Calculated properties

crystal; case; functional; remark; density of atomic contacts across the interface between film-side O and electrode-side Ni [per nm²]; minimum d(O–Ni) across the interface (film O, electrode Ni) [Å]; average O(film)–Ni(electrode) bond length [Å]; density of atomic contacts across the interface between film-side Zr and electrode-side Ni [per nm²]; minimum d(Zr–Ni) across the interface (film Zr, electrode Ni) [Å]; average Zr(film)–Ni(electrode) bond length [Å]
MFM capacitor at 0 V (ferroelectric: tetragonal P4mm PbZr0.5Ti0.5O3 (001), both electrodes: Ni (001)); 17 cation planes thick, ending in (Zr,Ti)O2, ordered alloy, fcc Ni strained to fit the film, abrupt single-domain model, at the interface that the polarization points away from; r2SCAN+rVV10; not checked against measurements; 12.6; 1.91; 1.91; 15.7; 2.60; 3.05